Simulation summary

| Compound | Space group | Case | Functional | Result |
|---|---|---|---|---|
| rhombohedral GeP2Se6 | R3, #146 | at 300 K | r2SCAN+rVV10 | 50% thermal conductivity accumulation frequency 35 cm⁻¹; 90% thermal conductivity accumulation frequency 64 cm⁻¹ |
| tetragonal AgGaS2 | - | at 300 K | r²SCAN | median MFP of heat-carrying phonons 14 nm; median group velocity vg of the heat carriers 1.6 km/s; median relaxation time of heat-carrying phonons 8.4 ps |